First-principles data

DFT-HSE06 gives CaInI3 in Cmcm a calculated least direct gap of 3.69 eV and a calculated band gap with spin-orbit coupling of 3.41 eV.
r²SCAN+U (on a learned potential's structures, which DFT didn't relax again where its forces were small, with any size correction from that potential's own relaxations) predicts that wolframite NiWO4 (remark: here with no correction for the supercell's size) has a migration barrier for O by vacancies in all three directions of 2.55 eV.